monoclinic HfO2 (P21/c), Ti on Hf's site next to interstitial N, charge +2, spin 1/2, about C1 symmetry, nucleus: Hf with 7 O at 2.06 to 2.28 Å and 1 N at 2.43 Å, 2.43 Å from the atom with the most spin; DD-PBE0 on HSE06 geometries (remark: the isotropic part lacks core polarization); isotropic ¹⁷⁷Hf hyperfine coupling a -7.27 MHz; axial ¹⁷⁷Hf hyperfine coupling b (A∥ = a + 2b) -0.57 MHz